First-principles data

We ran PBEsol on AuCdIn8 in C222 and found that its formation enthalpy is -0.04 eV per atom.